First-principles data

- PbY4N3 [P63/mmc, no. 194]: r2SCAN atomic volume 17.9 Å³ per atom
- Ba3Ti2O6(001) slab [I4/mmm, no. 139]: r2SCAN specific surface energy 0.35 J/m²
- AlHf4N3 [Pm-3m]: r2SCAN atomic volume 13.6 Å³ per atom
- Sc4Zr3O12 [P-1], (112) surface: r2SCAN IP 6.72 eV
- olivine-type LiNiPO4: r2SCAN+U enthalpy of formation -2.26 eV/atom
- Sc2MoO4(TeO3)2 [P21/c, no. 14]: r2SCAN atomic volume 13.4 Å³ per atom
- BaGdZn2Ge2 [P63/mmc, no. 194]: r2SCAN enthalpy of formation -0.66 eV/atom
- kagome Fe3Sn2 [R-3m]: r2SCAN enthalpy of formation 0.07 eV/atom
- Ti8N5(100) slab [P-4m2, no. 115]: r2SCAN specific surface energy 1.80 J/m²
- Ca2Al2O5(310) slab [Ima2, no. 46]: r2SCAN (remark: may be polar) specific surface energy 1.64 J/m²
- Rh2FeGa [Fm-3m, no. 225]: r2SCAN enthalpy of formation -0.55 eV/atom
- TiSb12O20(110) slab [I23, no. 197]: r2SCAN specific surface energy 0.38 J/m²
- ordered Cs0.5K0.5OH [P21, no. 4]: r2SCAN+rVV10 mass per unit volume 3.61 g/cc, energy relative to the most stable decomposition products 17 meV/atom, atomization energy per atom 3.47 eV/atom
- Ni3(PO4)2·8H2O [C2/m, no. 12]: r2SCAN+U+rVV10 maximum local moment m_max 1.73 μB, saturation magnetisation μ_0M_s 0.00 T, energy of the lowest non-ferromagnetic order relative to the ferromagnetic state -2 meV per magnetic atom
- Ba2CuGeSi2 [Fmmm, no. 69]: r2SCAN atomic volume 25.7 Å³ per atom
- HoVO3 [Pnma, no. 62]: r2SCAN+U mass per unit volume 7.91 g/cc, energy relative to the most stable decomposition products -44 meV/atom
- Na3SbO4 [P2/c, no. 13]: evGW0 calculated Eg 5.64 eV
- TaFeGe [Pnma, no. 62]: PBEsol shear modulus 101 GPa, elastic modulus (E) 264 GPa
- Fe7Ti5O18 [P1, no. 1]: derived from the RPA on the spins' coupling (on r2SCAN+U's orbitals) absolute RPA energy difference between the ferromagnetic state and the lowest-energy competing magnetic order 44 meV per magnetic atom
- Ba4FeNbO8 [P21/c, no. 14]: HSE06 calculated Eg 4.10 eV
- ZnMoN2 [P63mc, no. 186]: r2SCAN mass per unit volume 7.50 g/cc, energy relative to the most stable decomposition products 17 meV/atom
- ZnIn2Se4 [I-4, no. 82]: r2SCAN+rVV10 enthalpy of formation -0.74 eV/atom
- MnCoAl5 [Cmcm, no. 63]: PBEsol magnetic moment per atom 0.00 μB per atom
- Zr2ZnC [Cmcm, no. 63]: r2SCAN magnetic moment per atom 0.00 μB per atom